Computed values

chromium manganese gold nitride CrMn2AuN [P4/mmm]; PBEsol; total magnetic moment per atom 1.49 Bohr magnetons per atom
neptunium selenide Np3Se4 [I-43d]; r2SCAN; total magnetic moment per atom 1.85 Bohr magnetons per atom
zinc-blende MnTe; r2SCAN; total magnetic moment per atom 2.50 Bohr magnetons per atom
rubidium praseodymium selenide RbPrSe2 [R-3m], at 1 GPa; HSE06; total magnetic moment per atom 0.50 Bohr magnetons per atom